Computed values

At the PBEsol+U level, AuCuBeSiSe4 (I-4) shows a me* of 0.09 mₑ.
At the DFT (PBEsol) level, Li3NaO2 (Pn-3m) (remark: doubtful: the cell and its end members may not have kept one structure) shows a Li2O–Na2O mixing energy (Fm-3m endmembers as reference) of 138.9 meV/atom.
At the DFT (LDA) level, YAgZrS4 (Imma) shows a computed bandgap of 0.44 eV.
According to DFT (r2SCAN), AlScN2 (R3m) (-3% biaxial strain parallel to (11-20), zero out-of-plane strain) has an elastic strain energy of 31.39 meV/atom and an average in-plane stress (tensile positive) of -13.83 GPa.
According to rigid-ion Morse (force field), Ca4SrO5 (C2/m) (+1.6% biaxial strain parallel to (001), zero out-of-plane strain) has an elastic strain energy of 5.711 meV/atom and an average in-plane stress (tensile positive) of 3.818 GPa.
At the hybrid DFT (HSE06) level, Au2In (I4/mmm) (on the lattice of Au2Al) shows a mean density of states in a window of roughly ±0.2 eV centred on EF of 0.192 states/eV per atom and a mean carrier speed at the Fermi energy of 14.45 10⁵ m/s.
According to HLE17, AlBa2GeP (P21/m) (remark: doubtful: the gap is so narrow that the bands may be inverted) has a me* of 0.82 mₑ.
At the PET-OMat-S (machine-learned potential) level, B3N2P (I-4m2) (at 20 GPa) shows an atomic volume of 7.2 Å³/atom.
According to MN12-SX, VTl3O4 (Imm2) (under uniaxial strain of +1.5% in the [100] direction) has a computed bandgap of 3.36 eV.
At the DFT (PBEsol) level, Sc3NiAl5 (P-62m) shows an atomic volume of 17.3 Å³/atom.
At the rev-vdW-DF2 level, PtTe (R-3m) (under uniaxial strain of +2.4% in the [1-100] direction) shows a lowest optical phonon frequency at Γ (imaginary shown as negative) of 85.31 cm-1.
At the r2SCAN+D4 level, CdZn3O2S2 (C2) ((001) in-plane biaxial strain of +2%) shows a mean high-frequency relative permittivity of 5.418 and a n∞ (orientational average) of 2.328.
At the vdW-DF3-opt1 level, CdMg3S3Se (Cm) shows a ΔHf of -1.31 eV per atom.
According to DFT (PBEsol), AgAlS2 (Pna21) (remark: without LO-TO splitting) has a highest optical phonon frequency at Γ of 452 cm-1.
According to PBEsol+D3(BJ), BiNO2F6 (Cmmm) (remark: doubtful: it relaxed to a cell whose proportions differ from the given one's by over 8%; without LO-TO splitting) has a highest optical phonon frequency at Γ of 2359 cm-1.
At the HSE12 level, CoNiTe4 (P21/c) shows a computed bandgap of 0.00 eV.
According to PET-OMat-S (machine-learned potential), GaSrB2O6 (R-3) ((0001) in-plane biaxial strain of -0.5%) has an atomic volume of 11.7 Å³/atom.
At the DFT (PBEsol) level, CdZnGe2SbP3 (P1) (at 8 GPa) shows an atomic volume of 20.8 Å³/atom.
According to PET-MAD-S 1.6 (machine-learned potential), InGa3N3Sb (P3m1) (remark: without LO-TO splitting) has a highest optical phonon frequency at Γ of 676 cm-1.
According to SevenNet-l3i5 (machine-learned potential), La2O2Te (P-3m1) has a B0 of 68 GPa.
According to CAM-B3LYP, HgLaMg2P3 (P63/mmc) has a computed bandgap of 2.94 eV.
At the DFT (PBEsol) level, NbTaV (I4mm) shows a lowest optical phonon frequency at Γ (imaginary shown as negative) of 156.6 cm-1, a phonon-limited in-plane resistivity ρab at 300 K of 23.96 uOhm cm, a c-axis electron-phonon resistivity at 300 K of 35.88 uOhm cm, an electron-phonon coupling constant λ of 1.242 and an electron mean free path (EMFP) at 300 K of 2.023 nm.
According to r2SCAN+SOC, ScAgSiSe4 (I-4) has a harmonic average of the effective mass of holes over crystal directions of 1.740 mₑ.
According to DFT (PBEsol), Sc2Se3 (Immm) (under uniaxial strain of +0.5% in the [010] direction) (remark: without LO-TO splitting) has a highest optical phonon frequency at Γ of 278 cm-1.